Calculated properties

- Au2CuSb4 (gold copper antimonide) in R-3m: DFT-PBEsol DOS within ~0.2 eV of EF 0.427 states/eV per atom